Simulation summary

DFT (PBE) run on indium aluminum gallium oxide InAl2GaO6 in R3, #146 finished: formation energy = -2.30 eV per atom
optB88-vdW run on Hf-Pd-Al compound HfPdAl in F-43m, #216 finished: formation energy = -0.54 eV per atom
r2SCAN meta-GGA run on ordered Ge0.5Si0.5O2 in P312, #149 finished: formation energy = -2.38 eV per atom
DFT (PBEsol) run on aluminum tantalate in P-4m2, #115 finished: formation energy = -3.01 eV per atom
DFT-LDA run on SnZnSeTe in Pm finished: formation energy = -0.27 eV per atom
DFT (PBE) run on hafnium vanadium niobium nitride HfVNbN3 in Imm2, #44 finished: formation energy = -1.35 eV per atom
DFT (PBEsol) run on hafnium cobalt palladium silicide HfCo2PdSi4 in Pm, #6 (remark: doubtful: it includes the strain energy of another functional's geometry) finished: formation energy = -0.49 eV per atom
DFT (PBE) run on lanthanum lutetium aluminum oxide LaLuAl2O6 in Pmma, #51 finished: formation energy = -3.29 eV per atom
DFT (PBE) run on ordered Ta0.5Nb0.5Sb in Imm2, #44 finished: formation energy = -0.05 eV per atom
DFT (PBE) run on δ-niobium nitride finished: formation energy = -0.98 eV per atom [experiment: NbN (hexagonal): formation enthalpy = -55.9 kcal/mol (298 K)]
DFT (PBE) run on HgZnSTe in R3m, #160 finished: formation energy = -0.30 eV per atom
DFT (PBE) run on Ba3CaSb2O in P4/mmm, #123 finished: formation energy = -1.17 eV per atom
r2SCAN meta-GGA run on titanium tin sulfide TiSn3S8 in Pm, #6 (remark: doubtful: it includes the strain energy of another functional's geometry) finished: formation energy = -0.70 eV per atom
r2SCAN meta-GGA run on Ag2CuSb in Pmn21 finished: formation energy = 0.12 eV per atom
r2SCAN meta-GGA run on scandium aluminum phosphide ScAlP2 in P4/mmm, #123 finished: formation energy = -0.94 eV per atom
DFT (PBEsol) run on Nb2Zr2C3N in R-3m, #166 finished: formation energy = -0.93 eV per atom